Calculated properties

[HSE06+D3] monoclinic Ag₂HgGeSe₂S₂ [C2]: magnetic moment = 0.00 μB/atom
[r2SCANh] monoclinic CaVSi₂O₆ [C2/c]: magnetic moment = 0.00 μB/atom
[r2SCAN meta-GGA] SrPd4Te2 [P42/mnm]: magnetic moment = 0.00 μB/atom
[r2SCAN+rVV10] orthorhombic Ni₂MnTe₃ [Pmmn]: magnetic moment = 0.00 μB/atom
[r2SCAN meta-GGA] tetragonal Hf₄TaOs₅ [P4/mmm]: magnetic moment = 0.00 μB/atom
[r2SCAN meta-GGA] Ta8Ag [I4/mmm]: magnetic moment = 0.00 μB/atom
[r2SCAN+rVV10] trigonal FeGa₂F₉ [P3̄m1]: magnetic moment = 0.00 μB/atom
[r2SCAN+rVV10] triclinic MnGe₇As₈Te₂₀ [P1] (remark: the magnetic order is undecided): magnetic moment = 0.14 μB/atom
[HSE06 hybrid DFT] monoclinic Ba₇FeNb₄V₄O₂₄ [C2]: magnetic moment = 0.00 μB/atom
[r2SCAN+rVV10] CoNb3Se8 [P-6m2] (remark: the magnetic order is undecided): magnetic moment = 0.00 μB/atom
[r2SCAN+rVV10] hexagonal Ba₃N [P6₃/mcm]: magnetic moment = 0.00 μB/atom
[r2SCAN meta-GGA] rhombohedral LaZr₄S₈ [R3̄m]: magnetic moment = 0.00 μB/atom
[HSEsol] monoclinic Cd₈Si₈Sb₁₅As [C2]: magnetic moment = 0.00 μB/atom
[r2SCAN meta-GGA] cubic Ta₃In [Fm3̄m]: magnetic moment = 0.00 μB/atom
[r2SCAN+rVV10] hexagonal YRh₃ [P6₃/mmc]: magnetic moment = 0.00 μB/atom
[r2SCAN+rVV10] tetragonal AgAl₃As₂Se₂ [P4̄m2]: magnetic moment = 0.00 μB/atom
[r2SCAN meta-GGA] triclinic Ba₈Sr₇WO₄(O₂)₁₄ [P1]: magnetic moment = 0.00 μB/atom
[DFT (PBEsol)] tetragonal UOs₂Si₂ [I4/mmm]: magnetic moment = 0.00 μB/atom
[r2SCAN meta-GGA] monoclinic Ag₂CdSiTe₂S₂ [C2]: magnetic moment = 0.00 μB/atom
[r2SCAN meta-GGA] Li10Mg4O9 [P42/nmc]: magnetic moment = 0.00 μB/atom
[r2SCANh] triclinic Na₄SiO₄ [P1̄]: magnetic moment = 0.00 μB/atom
[r2SCAN+U+rVV10] NdFeO3 [Pnma] (remark: 4f moments left out): magnetic moment = 0.00 μB/atom
[r2SCAN+U] tetragonal Ba₂ScMoO₆ [I4/mmm]: magnetic moment = 0.00 μB/atom
[r2SCAN meta-GGA] hexagonal HfMn₆GaGe₅ [P6mm]: magnetic moment = 0.00 μB/atom
[r2SCAN meta-GGA] hexagonal Re₂N [P6₃/mmc]: magnetic moment = 0.00 μB/atom
[r2SCAN meta-GGA] tetragonal La₂ZnBi₄ [P4̄m2]: magnetic moment = 0.00 μB/atom
[r2SCAN+rVV10] orthorhombic Li₃BaMg [Cmcm]: magnetic moment = 0.00 μB/atom
[r2SCAN meta-GGA] tetragonal Sr₂FePdO₆ [I4/m]: magnetic moment = 0.00 μB/atom
[HSE06+D3] cubic RuGe [P2₁3]: magnetic moment = 0.00 μB/atom
[r2SCAN meta-GGA] Lu12FeTa3O28 [C2] (remark: the magnetic order is undecided): magnetic moment = 0.07 μB/atom
[HSE06 hybrid DFT] PdIn26N27 [F-43m] (remark: the magnetic order is undecided): magnetic moment = 0.06 μB/atom
[r2SCAN meta-GGA] Li2CaSn4 [I4/mmm]: magnetic moment = 0.00 μB/atom